When Ti4SnPN2 (space group P-6m2) is calculated with r²SCAN, the optical dielectric constant (real part, 633 nm) is -1.6 and the ε″(633 nm) is 20.

We ran r²SCAN on Nb12P7 (space group P-6, no. 174) and found that its CIE L* is 80, its a* value is 2, its CIELAB b* (+ yellow, − blue) is 1 and its chroma (C*ab) is 2.

We ran r²SCAN+U on CaMnSbO6 (space group P-31c, no. 163) and found that its magnetic polarization J is 0.21 T and its P(EF) is 100 %.

We ran r²SCAN on SrPt4Ge12 (space group Im-3, no. 204) and found that its modulus of elasticity in shear is 15.8 GPa, its tensile modulus is 45.4 GPa, its Poisson ratio (ν) is 0.43, its ρ_calc is 8.83 g/cm^3, its bulk modulus of elasticity is 111 GPa and its universal elastic anisotropy (AU) is 3.0.